Simulation summary

At the r²SCAN+rVV10 level, rhombohedral InS(0001) (space group R3m) (S-terminated, with In beneath, from the bulk band edges) shows a valence band maximum below the vacuum level of 6.00 eV. At the r²SCAN+rVV10 level, the (101) surface of C12H22CaO14 (space group C2) (ending in H (out of HO2) over O, H, 2 H, 2 O (out of HO2) and H, from the bulk band edges) shows a valence band maximum below the vacuum level of 6.86 eV. According to r²SCAN+U, trigonal BaMgNiF$_{6}$(10$\bar{1}$0) (space group P$\bar{3}$1c) (terminated by a half layer of Ba$_{2}$F$_{4}$, with MgNi beneath, from the bulk band edges) has a valence band maximum below the vacuum level of 6.97 eV. At the HSE06 level, the (101) surface of Ba2ZnS3 (space group Pnma) (ending in Ba over 2 S and BaS, from the bulk band edges) shows a valence band maximum below the vacuum level of 3.88 eV. At the r²SCAN level, half-Heusler YNiSb(100) (YSb-terminated, with Ni beneath, from the bulk band edges) shows a valence band maximum below the vacuum level of 3.39 eV. At the r²SCAN level, a (0001) slab of strontium vanadate fluorapatite (Sr$_{5}$V$_{3}$O$_{12}$F) (terminated by a half layer of Sr, with 3 O beneath, from the bulk band edges) shows a valence band maximum below the vacuum level of 6.15 eV. At the HSE06 level, monoclinic InGaBr$_{4}$(010) (space group P2/c) (In-terminated, with 2 Br and 4 Br beneath, from the bulk band edges) shows a valence band maximum below the vacuum level of 6.12 eV. At the r²SCAN+rVV10 level, the (110) surface of Sr3LaP3 (space group P213) (ending in P over Sr2P, from the bulk band edges) shows a valence band maximum below the vacuum level of 3.72 eV.